Calculated properties

When ordered Sr₀.₇₅Ca₀.₂₅O (Pm3̄m) (-0.5% uniaxial strain parallel to [001]) is calculated with mBEEF, the atomic volume is 16.7 Å^3/atom.
We ran MACE-MPA-0+D3(BJ) (machine-learned potential) on RhCaO₆I (P312) and found that its atomic volume is 13.2 Å^3/atom.
We ran LDA on Cu (Fm-3m) (+0.5% biaxial strain in the (110) plane) and found that its density of states N(E) averaged over approximately EF ± 0.2 eV is 0.287 states/eV per atom, its average electron speed at the Fermi level is 11.19 10⁵ m/s, its direction-averaged ωp is 9.291 eV, its orientation-averaged ρλ product is 6.401 10⁻¹⁶ Ω m², its ΔE vs. the undeformed cell is 0.452 meV atom⁻¹ and its mean biaxial stress (tension positive) is 1.540 GPa. Measurements on unstrained Cu (Fm-3m) find a plasma energy of 8.9 eV.
When ordered NbW₀.₅Mo₀.₅ (Pmmm) is calculated with PBEsol (remark: without LO-TO splitting), the maximum zone-center phonon frequency (no LO-TO splitting) is 279 1/cm.
When Ni₂HfCa (P4/mmm) is calculated with HSE06, the atomic volume is 18.2 Å^3/atom.
We ran PBEsol+D3(BJ) on CsH₂I (Pmmn) and found that its atomic volume is 26.8 Å^3/atom.
We ran PBEsol on NaSr2InI2Br4 (P1) (remark: without LO-TO splitting) and found that its maximum zone-center phonon frequency (no LO-TO splitting) is 145 1/cm.
When ordered GeS₀.₅Te₀.₅ (Cm) ((100) in-plane biaxial strain of +1.5%) is calculated with HSE06, the computed band gap is 1.02 eV.
When SrYAlGa3 (R3m) is calculated with vdW-DF2, the E_form is -0.34 eV atom⁻¹.
We ran rVV10 on LuAlBr6 (C2) and found that its E_form is -1.72 eV atom⁻¹.
We ran r²SCAN on PdNiPt₈ (P4/m) ((001) in-plane biaxial strain of -1.6%) (remark: doubtful: the run may have ended in a false, metastable or unconverged electronic or spin state) and found that its lowest zone-centre optic mode frequency (negative when imaginary) is -80.62 1/cm.
We ran EAM (force field) on TiW₂Ta₂ (I4mm) and found that its atomic volume is 16.9 Å^3/atom.
We ran PBEsol on HgSnBaO₂Cl₂ (Cm) (constrained to the SnPbHgO₂Cl₂ lattice) and found that its static εr is 14.7.
We ran r²SCAN on ZrNiAl-type RuScSi and found that its atomic volume is 15.3 Å^3/atom.
We ran mBEEF on Sc2ZrN2 (Immm) and found that its E_form is -1.61 eV atom⁻¹.
When ordered Ga₀.₁₂₅Al₀.₈₇₅N (P3m1) is calculated with HISS+SOC, the computed lowest direct band-gap energy E_dir is 5.800 eV.
When Na3PSe4 (Pmn21) is calculated with HSE06, the lowest zone-centre optic mode frequency (negative when imaginary) is 23.24 1/cm.
When SbGaO₃ (Pcca) is calculated with r2SCAN+D3(BJ)-ATM, the harmonic mean of the directional hole effective masses is 1.009 mₑ.
We ran rMS-RPBEl on AuY (Cmcm) and found that its computed band gap is 0.00 eV.
When ordered Sn₀.₄Si₀.₁Ge₀.₅ (Cm) is calculated with PBEsol, the lowest zone-centre optic mode frequency (negative when imaginary) is 47.51 1/cm.
When ordered Ba₀.₅Sr₀.₅NiSi (P4mm) is calculated with rev-vdW-DF2, the atomic volume is 24.4 Å^3/atom.
When ordered ZnSn₀.₅Si₀.₅O₃ (R3) is calculated with PBEsol (remark: without LO-TO splitting), the maximum zone-center phonon frequency (no LO-TO splitting) is 743 1/cm.
When CdBa₂SeO₆ (Fm3̄m) is calculated with GW (G0W0 from r2SCAN), the computed lowest direct band-gap energy E_dir is 1.826 eV.
We ran HSE06 on MgCs₂SiS₄ (I4̄2m) and found that its E_form is -1.23 eV atom⁻¹.